Computed values

Compound  Space group  System  Method  Remark  Result
baddeleyite-type hafnium dioxide  -  Pb substituting for Hf, total spin moment of 0 μB in the 0 charge state and 1 μB in the -1 charge state  HISS  one charge is never the lowest (negative U); such values missed their lab check  relaxation energy (charge 0, from the geometry of charge -1) 1.29 eV; Huang Rhys factor (charge 0, from the geometry of charge -1) 22; effective phonon energy (charge 0, along the 0/-1 configuration coordinate) 54 meV; relaxation energy (charge -1, from the geometry of charge 0) 1.33 eV; Huang Rhys factor (charge -1, from the geometry of charge 0) 25; effective phonon energy (charge -1, along the 0/-1 configuration coordinate) 49 meV
β-trisilicon tetranitride  P6₃/m  Au substituting for Si, net magnetization 0 μB (q = -1), 1 μB (q = -2), metastable geometry for q = -1  HISS  a lower electronic state was found; such values missed their lab check  relaxation energy (charge -1, from the geometry of charge -2) 0.71 eV; Huang Rhys factor (charge -1, from the geometry of charge -2) 24; effective phonon energy (charge -1, along the -1/-2 configuration coordinate) 23 meV; relaxation energy (charge -2, from the geometry of charge -1) 0.74 eV; Huang Rhys factor (charge -2, from the geometry of charge -1) 26; effective phonon energy (charge -2, along the -1/-2 configuration coordinate) 22 meV
α-aluminium oxide  R-3c  interstitial Au atom, total spin moment of 0 μB in the +5 charge state and 1 μB in the +4 charge state  HISS  the same atoms are lower as another defect; one charge is never the lowest (negative U); an unsure charge correction; such values missed their lab check  relaxation energy (charge +5, from the geometry of charge +4) 1.60 eV; Huang Rhys factor (charge +5, from the geometry of charge +4) 21; effective phonon energy (charge +5, along the +5/+4 configuration coordinate) 70 meV; relaxation energy (charge +4, from the geometry of charge +5) 1.72 eV; Huang Rhys factor (charge +4, from the geometry of charge +5) 25; effective phonon energy (charge +4, along the +5/+4 configuration coordinate) 63 meV
diamond-cubic germanium  Fd-3m  Ge vacancy neighboring an interstitial F atom, total spin moment of 1 μB in the 0 charge state and 2 μB in the -1 charge state  HISS  the spin is unsure; such values missed their lab check  relaxation energy (charge 0, from the geometry of charge -1) 0.12 eV; Huang Rhys factor (charge 0, from the geometry of charge -1) 13; effective phonon energy (charge 0, along the 0/-1 configuration coordinate) 10 meV; relaxation energy (charge -1, from the geometry of charge 0) 0.14 eV; Huang Rhys factor (charge -1, from the geometry of charge 0) 14; effective phonon energy (charge -1, along the 0/-1 configuration coordinate) 10 meV
monoclinic indium gallium zinc oxide (InGaZnO₄)  P2/m  Al substituting for Ga neighboring a vacant O site, ordered cation arrangement, at the O site with 1 Ga and 3 In nearest neighbours, mean distance 2.15 Å, net magnetization 1 μB in charge state +1 and 0 μB in charge state 0, metastable structure in charge state 0  DD-r2SCAN  one charge is never the lowest (negative U); the pair isn't bound at some charges; such values missed their lab check  relaxation energy (charge +1, from the geometry of charge 0) 1.04 eV; Huang Rhys factor (charge +1, from the geometry of charge 0) 42; effective phonon energy (charge +1, along the +1/0 configuration coordinate) 20 meV; relaxation energy (charge 0, from the geometry of charge +1) 0.77 eV; Huang Rhys factor (charge 0, from the geometry of charge +1) 28; effective phonon energy (charge 0, along the +1/0 configuration coordinate) 21 meV
zinc-blende SiGe  F-43m  vacancy of Si next to a vacancy of Si, an ordered alloy, net spin 1 μB at charge +1 and 0 μB at charge 0  r2SCAN meta-GGA  the same atoms are lower as another defect; it has rearranged away from the named sites; the spin is unsure; may be a broken-symmetry spin state; one charge would lose its carrier to a band; such values missed their lab check  relaxation energy (charge +1, from the geometry of charge 0) 0.04 eV; Huang Rhys factor (charge +1, from the geometry of charge 0) 3.5; effective phonon energy (charge +1, along the +1/0 configuration coordinate) 12 meV; relaxation energy (charge 0, from the geometry of charge +1) 0.05 eV; Huang Rhys factor (charge 0, from the geometry of charge +1) 3.7; effective phonon energy (charge 0, along the +1/0 configuration coordinate) 12 meV
diamond cubic elemental silicon  Fd-3m  substitutional Co dopant, total spin moment of 2 μB in the -1 charge state and 3 μB in the -2 charge state  HISS  such values missed their lab check  relaxation energy (charge -1, from the geometry of charge -2) 0.11 eV; Huang Rhys factor (charge -1, from the geometry of charge -2) 4.5; effective phonon energy (charge -1, along the -1/-2 configuration coordinate) 26 meV; relaxation energy (charge -2, from the geometry of charge -1) 0.11 eV; Huang Rhys factor (charge -2, from the geometry of charge -1) 4.4; effective phonon energy (charge -2, along the -1/-2 configuration coordinate) 26 meV
β-Ga2O3  C2/m  Mn on Ga's site, on the Ga site with 6 O neighbours at a mean 2.00 Å, net spin 4 μB at charge 0 and 5 μB at charge -1  r2SCAN meta-GGA  such values missed their lab check  relaxation energy (charge 0, from the geometry of charge -1) 1.23 eV; Huang Rhys factor (charge 0, from the geometry of charge -1) 24; effective phonon energy (charge 0, along the 0/-1 configuration coordinate) 46 meV; effective phonon energy (charge -1, along the 0/-1 configuration coordinate) 40 meV